formula; case; theory; remark; result
amorphous SiO2 with 4.1 OH per nm²; "reaction Mo(CO)6 → Mo(CO)5* + CO at a full inhibitor layer of acetic acid (bound by AcOH + OH* → C2H3O2* + H2O; 3.4 per nm²), 1.45 nm² cell"; r2SCAN+rVV10; "one patch of a glass that a learned potential made; the slab has a lower form"; "Bader net atomic charge of the reacting O at the saddle point -1.67 e; Bader net atomic charge of the reacting Mo at the saddle point 1.42 e; Bader net atomic charge of the reacting C at the saddle point 1.19 e"
hydroxylated α-Al2O3(0001) surface (15.3 bridging OH nm⁻²); reaction OH* + aniline → NHPh* + H2O (surface group's replacement), in-plane supercell area 1.37 nm²; r2SCAN+rVV10; -; "Bader net atomic charge on the reacting O atom, transition state -1.42 e; Bader net atomic charge on the reacting N atom, transition state -1.41 e; Bader net atomic charge on the reacting H atom, transition state 0.58 e"